r²SCAN+rVV10 predicts that Sc,H-codoped monoclinic Hf0.5Zr0.5O2 (P21/c) with Sc on 3.12% of cation sites and H on 1.56% of anion sites (unstressed, disorder represented by a single Zr16Hf15ScO63H quasirandom cell) (remark: not checked against measurements) has a minimum pseudocubic lattice parameter of 5.112 angstrom, a middle pseudocubic lattice parameter of 5.201 angstrom and a maximum pseudocubic lattice parameter of 5.279 angstrom. r²SCAN gives polar orthorhombic (Pca21) Hf0.5Zr0.5O2 with Ba on 6.25% of the cation sites and compensating vacancies on 3.12% of the O sites (clamped to the polar phase's (111) plane at 0% biaxial strain, in its own lowest orientation, one quasi-random Hf15Zr15Ba2O62 cell) (remark: not checked against measurements) a minimum pseudocubic lattice parameter of 5.051 angstrom, a middle pseudocubic lattice parameter of 5.137 angstrom and a maximum pseudocubic lattice parameter of 5.312 angstrom. DFT-LDA predicts that tetragonal (P42/nmc) ZrO2 with Ge on 6.25% of the cation sites and Sn on 6.25% of the cation sites (stress-free, one quasi-random Zr28Ge2Sn2O64 cell) (remark: not checked against measurements) has a minimum pseudocubic lattice parameter of 5.019 angstrom, a middle pseudocubic lattice parameter of 5.033 angstrom and a maximum pseudocubic lattice parameter of 5.125 angstrom. HSE gives monoclinic (P21/c) HfO2 with Na on 6.25% of the cation sites and compensating vacancies on 4.69% of the O sites (stress-free, one quasi-random Hf30Na2O61 cell) (remark: not checked against measurements) a minimum pseudocubic lattice parameter of 5.137 angstrom, a middle pseudocubic lattice parameter of 5.176 angstrom and a maximum pseudocubic lattice parameter of 5.313 angstrom. r²SCAN predicts that antipolar orthorhombic (Pbca) HfO2 with Gd on 6.25% of the cation sites and compensating vacancies on 1.56% of the O sites (clamped to the polar phase's (111) plane at 0% biaxial strain, in its own lowest orientation, one quasi-random Hf30Gd2O63 cell) (remark: not checked against measurements) has a minimum pseudocubic lattice parameter of 5.058 angstrom, a middle pseudocubic lattice parameter of 5.090 angstrom and a maximum pseudocubic lattice parameter of 5.243 angstrom. r²SCAN gives Pbca HfO2 doped with 3.12% Mg on the cation sublattice, with 1.56% charge-compensating plus 1.56% uncompensated vacancies on the O sublattice (unstressed, disorder represented by a single Hf31MgO62 quasirandom cell) (remark: not checked against measurements) a minimum pseudocubic lattice parameter of 5.002 angstrom, a middle pseudocubic lattice parameter of 5.066 angstrom and a maximum pseudocubic lattice parameter of 5.217 angstrom. r²SCAN predicts that tetragonal (P42/nmc) Hf0.5Zr0.5O2 with Y on 12.5% of the cation sites and F on 6.25% of the anion sites (stress-free, one quasi-random Hf14Zr14Y4O60F4 cell) (remark: not checked against measurements) has a minimum pseudocubic lattice parameter of 5.119 angstrom, a middle pseudocubic lattice parameter of 5.120 angstrom and a maximum pseudocubic lattice parameter of 5.250 angstrom. r²SCAN+rVV10 predicts that the antipolar Pbca phase of ZrO2 with Sc substituted on 12.5% of the cation sites and 3.12% of the O sites vacant for charge compensation (coherent with the (111) plane of the polar phase at 0% biaxial strain, in its own most stable orientation, one SQS supercell (Zr28Sc4O62)) (remark: not checked against measurements) has a minimum pseudocubic lattice parameter of 5.037 angstrom, a middle pseudocubic lattice parameter of 5.108 angstrom and a maximum pseudocubic lattice parameter of 5.232 angstrom. GGA-PBEsol gives Pca2₁ HfO2 with an uncompensated oxygen-vacancy concentration of 1.56% of the O sublattice (constrained to polar-phase (001) (ε_biaxial = 0%), own most stable orientation, Hf32O63 per cell) (remark: not checked against measurements) a minimum pseudocubic lattice parameter of 5.017 angstrom, a middle pseudocubic lattice parameter of 5.033 angstrom and a maximum pseudocubic lattice parameter of 5.227 angstrom. r²SCAN gives polar orthorhombic (Pca21) Hf0.5Zr0.5O2 with Sr on 3.12% of the cation sites and compensating vacancies on 1.56% of the O sites (clamped to the polar phase's (001) plane at +2% biaxial strain, in its own lowest orientation, one quasi-random Zr16Hf15SrO63 cell) (remark: not checked against measurements) a minimum pseudocubic lattice parameter of 5.007 angstrom, a middle pseudocubic lattice parameter of 5.158 angstrom and a maximum pseudocubic lattice parameter of 5.383 angstrom. DFT-LDA predicts that t-phase ZrO2 (space group P42/nmc) with 6.25 cation% Sr and 12.5 cation% Nb (unstressed, disorder represented by a single Zr26Nb4Sr2O64 quasirandom cell) (remark: not checked against measurements; the tetragonal cell is distorted, and is tetragonal only on average) has a minimum pseudocubic lattice parameter of 5.049 angstrom, a middle pseudocubic lattice parameter of 5.064 angstrom and a maximum pseudocubic lattice parameter of 5.129 angstrom. GGA-PBEsol gives antipolar orthorhombic (Pbca) ZrO2 co-doped with 6.25 cat.% Al and 6.25 cat.% Ta (coherent with the (001) plane of the polar phase at +2% biaxial strain, in its own most stable orientation, one SQS supercell (Zr28Al2Ta2O64)) (remark: not checked against measurements) a minimum pseudocubic lattice parameter of 4.902 angstrom, a middle pseudocubic lattice parameter of 5.112 angstrom and a maximum pseudocubic lattice parameter of 5.362 angstrom. r²SCAN+rVV10 gives the antipolar Pbca phase of ZrO2 with Sr substituted on 6.25% of the cation sites and 3.12% of the O sites vacant for charge compensation (coherent with the (111) plane of the polar phase at +2% biaxial strain, in its own most stable orientation, one SQS supercell (Zr30Sr2O62)) (remark: not checked against measurements) a minimum pseudocubic lattice parameter of 5.106 angstrom, a middle pseudocubic lattice parameter of 5.176 angstrom and a maximum pseudocubic lattice parameter of 5.318 angstrom. GGA-PBEsol predicts that the antipolar Pbca phase of HfO2 with Sr substituted on 6.25% of the cation sites and 3.12% of the O sites vacant for charge compensation (coherent with the (001) plane of the polar phase at 0% biaxial strain, in its own most stable orientation, one SQS supercell (Hf30Sr2O62)) (remark: not checked against measurements) has a minimum pseudocubic lattice parameter of 5.023 angstrom, a middle pseudocubic lattice parameter of 5.111 angstrom and a maximum pseudocubic lattice parameter of 5.254 angstrom. DFT-LDA predicts that antipolar orthorhombic (Pbca) ZrO2 co-doped with 6.25 cat.% Mg and 6.25 cat.% Mo (unstressed, disorder represented by a single Zr28Mg2Mo2O64 quasirandom cell) (remark: not checked against measurements) has a minimum pseudocubic lattice parameter of 4.963 angstrom, a middle pseudocubic lattice parameter of 5.017 angstrom and a maximum pseudocubic lattice parameter of 5.187 angstrom. r²SCAN gives centrosymmetric orthorhombic (Pbcn) HfO2 with La dopants on 6.25% of the metal sites and dopant-compensating vacancies on 1.56% of the O sites (coherent with the (001) plane of the polar phase at -3% biaxial strain, in its own most stable orientation, one SQS supercell (Hf30La2O63)) (remark: not checked against measurements) a minimum pseudocubic lattice parameter of 4.905 angstrom, a middle pseudocubic lattice parameter of 5.123 angstrom and a maximum pseudocubic lattice parameter of 5.815 angstrom.